Calculated properties

With r²SCAN, we obtain for tetragonal Al2PdSe4 (I-42m) an energy of formation of -0.67 eV per atom. With rev-vdW-DF2, we obtain for Ca2AgAuCu2Si4 (C222) a volume of 17.7 Å³ per atom.